Computed values

[ωB97M-V//ωB97X-D3(BJ)] gas-phase dissociation AlH(NHtBu)⁺ → Al(NHtBu)⁺ + H (remark: not checked against measurements): energy change on dissociation at 0 K = 3.45 eV
[ωB97M-V//ωB97X-D3(BJ)] gas-phase dissociation HfCpCl2⁺ → HfCl2 + Cp⁺ (remark: not checked against measurements): energy change on dissociation at 0 K = 6.14 eV